revPBE gives trigonal AlGaP$_2$ (space group #156) a G$_{Hill}$ of 46.39 GPa, an E$_{Hill}$ of 116.0 GPa, an elastic stiffness coefficient c$_{11}$ of 145.4 GPa, an elastic stiffness coefficient c$_{12}$ of 50.12 GPa and an elastic stiffness coefficient c$_{13}$ of 35.10 GPa. PET-OMAD-S (machine-learned potential) predicts that In5AlSb4As2 (space group Cm) has a G$_{Hill}$ of 21.09 GPa, an E$_{Hill}$ of 54.81 GPa, a Poisson's ratio (Voigt–Reuss–Hill average) of 0.299, a H$_V$ (empirical estimate) of 3.185 GPa, an aggregate compressional wave velocity V$_P$ of 3.670 km/s and a polycrystalline shear wave velocity of 1.965 km/s. MACE-MPA-0 (machine-learned potential) predicts that cubic strontium zirconium trioxide has a G$_{Hill}$ of 87.84 GPa, an E$_{Hill}$ of 222.0 GPa, an elastic stiffness coefficient c$_{11}$ of 315.9 GPa, an elastic stiffness coefficient c$_{12}$ of 76.99 GPa, an elastic stiffness coefficient c$_{44}$ of 71.38 GPa and a Poisson's ratio (Voigt–Reuss–Hill average) of 0.264. As measured, SrZrO3 (Pnma) has a Poisson's ratio of 0.25. As measured, SrZrO3 (perovskite, Pnma) has a Young's modulus of 170 GPa. GGA-PBEsol predicts that rhombohedral Ge$_2$SSe (space group #166) has a G$_{Hill}$ of 50.81 GPa, an E$_{Hill}$ of 122.3 GPa, an elastic stiffness coefficient c$_{11}$ of 132.6 GPa, an elastic stiffness coefficient c$_{12}$ of 28.25 GPa, an elastic stiffness coefficient c$_{13}$ of 46.07 GPa and an elastic stiffness coefficient c$_{33}$ of 113.0 GPa. rigid-ion Morse (force field) gives Li8TiGeO8 (space group Amm2) a G$_{Hill}$ of 40.42 GPa, an E$_{Hill}$ of 107.7 GPa, a Poisson's ratio (Voigt–Reuss–Hill average) of 0.333, an aggregate compressional wave velocity V$_P$ of 7.572 km/s, a polycrystalline shear wave velocity of 3.790 km/s and a Debye temperature from elastic constants of 588.2 K. EAM (force field) predicts that hcp palladium (space group #194) has a G$_{Hill}$ of 50.13 GPa, an E$_{Hill}$ of 138.5 GPa, an elastic stiffness coefficient c$_{11}$ of 278.1 GPa, an elastic stiffness coefficient c$_{12}$ of 173.0 GPa, an elastic stiffness coefficient c$_{13}$ of 136.4 GPa and an elastic stiffness coefficient c$_{33}$ of 304.1 GPa. As measured, Pd (Fm-3m) has a Young's modulus of 112 GPa. As measured, Pd (fcc, Fm-3m) has a shear modulus of 43.5 GPa. PET-OMat-S (machine-learned potential) predicts that cubic LaAlO3 (space group Pm-3m) has a G$_{Hill}$ of 126.3 GPa, an E$_{Hill}$ of 310.9 GPa, a total-energy difference E − E_Imma of 6.38 meV atom⁻¹, a Poisson's ratio (Voigt–Reuss–Hill average) of 0.231, an aggregate compressional wave velocity V$_P$ of 7.496 km/s and a polycrystalline shear wave velocity of 4.434 km/s. GGA-PBE predicts that tetragonal LiNa$_4$F$_5$ (space group #139) has a G$_{Hill}$ of 30.93 GPa, an E$_{Hill}$ of 76.03 GPa, an elastic stiffness coefficient c$_{11}$ of 85.72 GPa, an elastic stiffness coefficient c$_{12}$ of 28.54 GPa and an elastic stiffness coefficient c$_{13}$ of 24.73 GPa.